Crystal; Method; Result
SiH3 adsorbed at the Ni-terminated (100) face of δ-Ni2Si, with axes b < a < c; rev-vdW-DF2; "smallest bond length between Si of the adsorbate and Ni of the surface 2.25 Å; smallest bond length between H of the adsorbate and Ni of the surface 1.64 Å; longest Si-H bond length in the adsorbate 1.66 Å"
cyclo[CH(SiH)CHCHCHCH]* on Ni/Si-terminated NiSi(111); rev-vdW-DF2; "smallest bond length between Si of the adsorbate and Ni of the surface 2.28 Å; nearest-neighbor distance from adsorbate Si to surface Si 2.38 Å; smallest bond length between C of the adsorbate and Ni of the surface 2.08 Å; smallest bond length between C of the adsorbate and Si of the surface 1.92 Å; adsorbate Si–H bond length 1.50 Å; adsorbate Si–C bond length 1.93 Å"